{"formula": "C6H16ClN", "sg": "P31c, trigonal", "xc": "HSE", "computed least direct gap [eV]": 7.35, "computed band gap with spin-orbit coupling [eV]": 7.11}
{"formula": "ordered RbI0.375Br0.125Cl0.5", "sg": "R-3m, rhombohedral", "xc": "r²SCAN+rVV10", "electrons per atom (filled shells, Rb 4p)": 6.0, "band centre from the valence band top (filled shells, Rb 4p) [eV]": -9.32, "electrons per atom (filled shells, I 5p)": 5.7, "band centre from the valence band top (filled shells, I 5p) [eV]": -0.42, "electrons per atom (filled shells, Br 4p)": 5.8, "band centre from the valence band top (filled shells, Br 4p) [eV]": -0.78}
{"formula": "CaRuO4F", "sg": "C2/m", "xc": "r²SCAN", "nearest neighbours (Ru–O) [Å]": 1.70, "nearest neighbours (Ca–F) [Å]": 2.16}
{"formula": "K2CuNbS4", "sg": "Fddd, orthorhombic", "xc": "r²SCAN+rVV10", "elastic constant (C44) [GPa]": 6.2, "elastic constant (C55) [GPa]": 7.1, "elastic constant (C66) [GPa]": 12.8}